LuZn3As3 (space group P-3m1); r²SCAN; magnetic moment 0.00 μB per atom
Hf3Ti3C4Bi2 (space group P3m1); r²SCAN; bulk modulus B 152 GPa